vdW-DF-cx run on ZrTiSeS5 in Pm (remark: doubtful) finished: mean electron effective mass = 0.77 electron masses